Calculated properties

ωB97X-D3(BJ) gives the vapor-phase oxidative addition (OA) step Pt(CH₃)₂(CO)₂ + N₂H₄ → Pt(CH₃)₂(NH₂)₂(CO)₂ a Hirshfeld charge on the Pt in the product of 0.54 e.